Formula, Space group, Functional, Excess enthalpy over a mechanical mixture of Fm-3m KCl and Fm-3m TlCl [meV atom⁻¹]
TlKCl2, P4/mmm, SevenNet-l3i5 (machine-learned potential), -8.813